Calculated properties

Crystal	Symmetry	System	Theory	Remark	Result
a-In-Si-Zn-O (In:Si:Zn = 3:1:2) containing an H_i defect	-	mean over sites	r²SCAN + transition-state theory	a learned potential made the glass; not checked against measurements; in r2SCAN it would probably ionise first at some sites	log10 of the hop rate (s⁻¹) for the lowest-barrier H jump between metal atoms, charge state -1, 100 °C 1.6; log10 of the hop rate (s⁻¹) for the lowest-barrier H jump between metal atoms, charge state -1, 250 °C 4.9; log10 of the hop rate (s⁻¹) for the lowest-barrier H jump between metal atoms, charge state -1, 400 °C 6.7
ZrSi2	Cmcm	chlorine trapped by the silicon vacancy, the lowest of the inequivalent Si sites, Cl next to 10 Si and 4 Zr, including the vacancy's formation, Cl taken from Cl2 gas, removed Si referred to the pure element	PBEsol on rescaled r²SCAN geometries	not checked against measurements	energy of solution ΔE_sol (ZPE not included) 1.34 eV; solution energy including r2SCAN zero-point energy 1.35 eV
rutile GeO2	-	pair made of a Si atom occupying a Ge lattice site and a vacant Ge site, charge -3, spin 1/2, about C1 symmetry, nucleus: Ge with 6 O at 1.85 to 1.96 Å, 3.66 Å from the atom with the most spin	HSE	the isotropic part lacks core polarization	⁷³Ge Fermi contact hyperfine interaction 1.32 MHz; b(⁷³Ge) (hyperfine tensor with A∥ = a + 2b) -0.04 MHz
a free-standing (101) film of 6 cation layers cut from tetragonal (P42/nmc) Hf0.5Zr0.5O2	-	indexed on a 3.6 × 3.6 × 5.2 Å cell, Hf and Zr in alternate planes, with 2 H2O taken up on each face, doped with 2 La for Hf and 1 O vacancy per 45 Å² cell, dopants in the second cation layer at the face with the higher vacuum level before doping	r²SCAN+rVV10	this method missed its lab check; the doped film is only metastable with the dopants in the middle	La segregation energy with respect to the middle of the slab (negative values favour segregation) -0.153 eV per La
single In adatom at a triangular-microfacet step edge (B step) on the (0001) face of Ru	-	-	r²SCAN+rVV10	the slab's magnetism may be an artefact	energy at the lower step edge relative to the terrace -0.629 eV
gaseous W(CO)5(py)	-	name: pentacarbonyl(pyridine)tungsten	G0W0@ωB97X-D3(BJ)//ωB97X-D3(BJ)	not checked against measurements	binding energy of occupied level 19 counted down from the HOMO, degenerate levels counted once 17.2 eV; binding energy of occupied level 20 counted down from the HOMO, degenerate levels counted once 17.5 eV; binding energy of occupied level 21 counted down from the HOMO, degenerate levels counted once 18.2 eV; binding energy of occupied level 22 counted down from the HOMO, degenerate levels counted once 18.6 eV; binding energy of occupied level 23 counted down from the HOMO, degenerate levels counted once 18.9 eV; binding energy of occupied level 24 counted down from the HOMO, degenerate levels counted once 21.5 eV
α-quartz SiO2	-	pair made of a Hf atom occupying a Si lattice site and a P atom occupying a Si lattice site, charge 0, spin 1/2, about C1 symmetry, nucleus: P with 4 O at 1.58 to 1.73 Å, part of the defect and with the most spin	HSE	this charge is never the stable one; the isotropic part lacks core polarization	³¹P principal hyperfine coupling constant (smallest in magnitude) 3275 MHz; intermediate-magnitude principal value of the ³¹P hyperfine tensor 3310 MHz; largest-magnitude principal value of the ³¹P hyperfine tensor 3736 MHz
0.5 ML O(3-fold hollow)/W(110)-(2×1)	-	O atom (bonded to 3 W of the surface; one of 2 alike) of reacted RuO4 (split into O2Ru (on W) and 2 × O (on W)), coverage 0.88 per nm²	PBEsol ΔSCF on r²SCAN+rVV10 geometries	not checked against measurements; other products may be lower	O 1s BE shift (after adding the work function of the surface without adsorbates, reference: O attached to Ru in RuO4 vapor) -3.79 eV
Ir	Fm-3m	atomic C_ads on the (111) face, unreconstructed, with the B step (close-packed, with a triangular microfacet), on the vicinal (332) surface with terraces 12.5 Å wide, one C per 8.1 Å of step, with C at the step, bonded to 1 Ir of the step's edge, 1 Ir of the terrace and 2 Ir of the step's foot	GGA-PBEsol	not checked against measurements	energy relative to the most stable terrace site -0.19 eV
the reaction CH3CH(CH3)OH* → CH3CH(CH2)OH* + H* on Mo(110) precovered with 2.3 acac per nm²	-	1.75 nm² cell, acac: acetylacetonate	harmonic transition-state theory on RPBE//rev-vdW-DF2	the layer has a lower arrangement that the search missed; may be too fast, as any rise to the separated fragments isn't counted; the reactant is unbound in this method, so this means little	log10 of the forward rate constant in s⁻¹ at 200 °C 4.2; log10 of the forward rate constant in s⁻¹ at 300 °C 5.7; log10 of the forward rate constant in s⁻¹ at 400 °C 6.8
bilayer of PtSSe (Se-Pt-S from the bottom) on PtSSe (S-Pt-Se from the bottom) in AbC BcA stacking	-	sites lettered from the bottom, anions in capitals	HSE06-D3(BJ) on r²SCAN+rVV10 geometries	not checked against measurements; sensitive to the layer spacing, which this method didn't relax	E_rel (reference: AbC AbC stacking) 26.82 meV per unit cell
beta-Si3N4	-	pair made of an Al atom occupying a Si lattice site and a Si-on-N antisite, charge +1, spin 1/2, on the N site with 3 Si at a mean 1.73 Å, about C1 symmetry, nucleus: Si with 1 N at 1.92 Å, 2 Si at 2.21 Å and 1 Al at 2.49 Å, part of the defect and with the most spin	PBEsol on HSE06 geometries	this charge is never the stable one; the isotropic part lacks core polarization	²⁹Si a_iso -232 MHz; anisotropic ²⁹Si hyperfine constant b (A∥ = a + 2b) -67.1 MHz